DFT results

Ba2U2O7 (space group Imma); r2SCAN+U and HSE06; frequency of the most intense IR-active phonon: 434 1/cm; integrated IR intensity (strongest peak): 1916 km/mol; summed IR intensity ΣI_IR: 11835 km/mol; frequency of the highest polar LO mode: 664 1/cm
La2Pt2O7 (space group Fd-3m); r2SCAN; frequency of the most intense IR-active phonon: 545 1/cm; integrated IR intensity (strongest peak): 3902 km/mol; summed IR intensity ΣI_IR: 6918 km/mol; frequency of the highest polar LO mode: 614 1/cm
uranyl chloride (space group Pnma); r2SCAN; frequency of the most intense IR-active phonon: 786 1/cm; integrated IR intensity (strongest peak): 645 km/mol; summed IR intensity ΣI_IR: 2629 km/mol; frequency of the highest polar LO mode: 994 1/cm
SrZn2F6 (space group P-31m); r2SCAN; frequency of the most intense IR-active phonon: 320 1/cm; integrated IR intensity (strongest peak): 879 km/mol; summed IR intensity ΣI_IR: 1891 km/mol; frequency of the highest polar LO mode: 465 1/cm
TiTa2O6 (space group P42/mnm); r2SCAN+U and HSE06; frequency of the most intense IR-active phonon: 588 1/cm; integrated IR intensity (strongest peak): 3770 km/mol; summed IR intensity ΣI_IR: 14421 km/mol; frequency of the highest polar LO mode: 805 1/cm
La3Ga5ZrO14 (space group P321); r2SCAN; frequency of the most intense IR-active phonon: 501 1/cm; integrated IR intensity (strongest peak): 2215 km/mol; summed IR intensity ΣI_IR: 17511 km/mol; frequency of the highest polar LO mode: 747 1/cm
La2SF4 (space group P42/mnm); r2SCAN; frequency of the most intense IR-active phonon: 197 1/cm; integrated IR intensity (strongest peak): 707 km/mol; summed IR intensity ΣI_IR: 2737 km/mol; frequency of the highest polar LO mode: 403 1/cm
Li8NbO6 (space group P-1); r2SCAN and HSE06; frequency of the most intense IR-active phonon: 538 1/cm; integrated IR intensity (strongest peak): 1860 km/mol; summed IR intensity ΣI_IR: 9424 km/mol; frequency of the highest polar LO mode: 801 1/cm